First-principles data

r2SCAN+rVV10 gives t-phase HfO2 (space group P42/nmc) with 3.12 cation% Ca and 3.12 cation% W (fully relaxed Hf30CaWO64 supercell, one special quasi-random structure) a CN_eff(O) of 3.2 and a d_mean(O), bond length of 2.122 Å.